Task: estimate the HSE06 result for a (001) slab of sodium monophosphide (NaP) (#19) (15.1 Å thick).
Answer: calculated band gap 1.63 eV

Q: What does BEEF-vdW give for the (100) surface of V5Al (Cmmm) (8.6 Å film)?
A: The density of states within about 0.2 eV of the Fermi level is 1.269 states/eV per atom.